Calculated properties

Within SG4, W2IrRhNi8 in #115 is found to have a density of states N(E) averaged over approximately EF ± 0.4 eV of 1.057 states/eV per atom.